First-principles data

According to PBEsol, CaLaCoGa (F-43m) (remark: not the ground state) has a net magnetic moment of 0.20 μB per atom.